First-principles data

r2SCAN gives Cs₂BiOF₅ in #107 a theoretical VBM–CBM gap of 2.41 eV.

mBJ gives Ag₂SnS₂Te in #36 a theoretical VBM–CBM gap of 0.88 eV.

PBEsol predicts that Ga₃AlAsN₃ in #6 has a theoretical VBM–CBM gap of 0.00 eV.

GW (G0W0@PBEsol) predicts that NaSrP in #189 has a theoretical VBM–CBM gap of 2.10 eV.

HSE12s gives Mn₂N in #194 (+2.4% (0001) biaxial strain) a theoretical VBM–CBM gap of 0.00 eV.

DD-PBE0 gives ordered MgS₀.₆Se₀.₄ in #8 (+2.4% (001) biaxial strain) a theoretical VBM–CBM gap of 4.51 eV.

HSE06 predicts that InSnSb in F-43m (on the lattice of InSnBi) has a theoretical VBM–CBM gap of 0.00 eV.

HSE06 gives dolomite-type BaB₂SnO₆ (-1.5% (0001) biaxial strain, out-of-plane dimension fixed) a theoretical VBM–CBM gap of 5.93 eV.

Experiment gives unstrained PbO2 (β, P42/mnm) an optical gap of 1.7 eV. HSE06 gives PbO₂ in #12 (uniaxial strain ∥ [010]: +2%) (remark: doubtful) a theoretical VBM–CBM gap of 0.75 eV.

HSE06 gives Sc₂GeSe in #166 (cell parameters taken from Sc₂GeS) a theoretical VBM–CBM gap of 0.00 eV.

TM gives GeSi₈C in #160 a theoretical VBM–CBM gap of 0.00 eV.

In experiments on Ni3Ga (Pm-3m), the band gap is 0 eV (Cu3Au type, a metal, no gap). WC predicts that Ni₃Ga in #221 has a theoretical VBM–CBM gap of 0.00 eV.